First-principles data

With DD-PBE0 on HSE06 geometries, we obtain for a defect pair of Ta at the Hf position and Lu at the Hf position in monoclinic hafnium oxide (space group P21/c) (charge +1, spin 1/2, about C1 symmetry, nucleus: Ta with 7 O at 1.91 to 2.21 Å, part of the defect, 3.71 Å from the atom with the most spin) (remark: transition-metal guests' couplings missed their lab check; the isotropic part lacks core polarization) an A_dip(¹⁸¹Ta) (A∥ = A_iso + 2A_dip) of 0.16 MHz.

With PBEsol on HSE06 geometries, we obtain for Sc on Hf's site next to Ta on Hf's site in HfZrO4 (space group Pc) (polar orthorhombic phase, Hf and Zr in alternate (001) planes, charge +1, spin 1/2, about C1 symmetry, nucleus: Ta with 7 O at 1.92 to 2.24 Å, part of the defect, 4.35 Å from the atom with the most spin) (remark: transition-metal guests' couplings missed their lab check; the isotropic part lacks core polarization) an A_dip(¹⁸¹Ta) (A∥ = A_iso + 2A_dip) of 1.06 MHz.

With PBEsol on HSE06 geometries, we obtain for a defect pair of Ta at the Zr position and Sr at the Zr position in monoclinic zirconia (charge 0, spin 1/2, about C1 symmetry, nucleus: Ta with 7 O at 1.86 to 2.26 Å, part of the defect, 3.92 Å from the atom with the most spin) (remark: transition-metal guests' couplings missed their lab check; this charge is never the stable one; the isotropic part lacks core polarization) an A_dip(¹⁸¹Ta) (A∥ = A_iso + 2A_dip) of 0.09 MHz.